Computed values

With r2SCAN meta-GGA, we obtain for hexagonal La3WO6(BO3) in P63, #173 a root-mean-square displacement of La along one axis at 298 K of 0.077 Å, a root-mean-square displacement of W along one axis at 298 K of 0.066 Å, a root-mean-square displacement of B along one axis at 298 K of 0.081 Å and a root-mean-square displacement of O along one axis at 298 K of 0.103 Å.
With r2SCAN meta-GGA, we obtain for rhombohedral KAl3(SO4)2(OH)6 in R-3m, #166 a root-mean-square displacement of K along one axis at 298 K of 0.104 Å, a root-mean-square displacement of Al along one axis at 298 K of 0.070 Å, a root-mean-square displacement of H along one axis at 298 K of 0.146 Å, a root-mean-square displacement of S along one axis at 298 K of 0.069 Å and a root-mean-square displacement of O along one axis at 298 K of 0.087 Å.
Calculations on tetragonal HoCr2Si2 in I4/mmm, #139 with r2SCAN meta-GGA yield a root-mean-square displacement of Ho along one axis at 298 K of 0.068 Å, a root-mean-square displacement of Cr along one axis at 298 K of 0.072 Å and a root-mean-square displacement of Si along one axis at 298 K of 0.073 Å.
With r2SCAN+rVV10, we obtain for C2H3O7PU in P21/c a root-mean-square displacement of U along one axis at 298 K of 0.092 Å, a root-mean-square displacement of H along one axis at 298 K of 0.192 Å, a root-mean-square displacement of C along one axis at 298 K of 0.121 Å, a root-mean-square displacement of P along one axis at 298 K of 0.090 Å and a root-mean-square displacement of O along one axis at 298 K of 0.131 Å.
With r2SCAN meta-GGA, we obtain for orthorhombic Li2SrTa2O7 in Cmcm, #63 a root-mean-square displacement of Li along one axis at 298 K of 0.121 Å, a root-mean-square displacement of Sr along one axis at 298 K of 0.081 Å, a root-mean-square displacement of Ta along one axis at 298 K of 0.057 Å and a root-mean-square displacement of O along one axis at 298 K of 0.087 Å.
With r2SCAN meta-GGA, we obtain for CuBSeS in I212121 a root-mean-square displacement of Cu along one axis at 298 K of 0.101 Å, a root-mean-square displacement of B along one axis at 298 K of 0.079 Å, a root-mean-square displacement of Se along one axis at 298 K of 0.072 Å and a root-mean-square displacement of S along one axis at 298 K of 0.073 Å.
With r2SCAN meta-GGA, we obtain for tetragonal ScNbSi2O8 in I-4m2, #119 a root-mean-square displacement of Sc along one axis at 298 K of 0.058 Å, a root-mean-square displacement of Nb along one axis at 298 K of 0.049 Å, a root-mean-square displacement of Si along one axis at 298 K of 0.053 Å and a root-mean-square displacement of O along one axis at 298 K of 0.073 Å.
Calculations on monoclinic Ba6Te3Se2S in C2/m, #12 with r2SCAN+rVV10 yield a root-mean-square displacement of Ba along one axis at 298 K of 0.107 Å, a root-mean-square displacement of Te along one axis at 298 K of 0.109 Å, a root-mean-square displacement of Se along one axis at 298 K of 0.109 Å and a root-mean-square displacement of S along one axis at 298 K of 0.114 Å.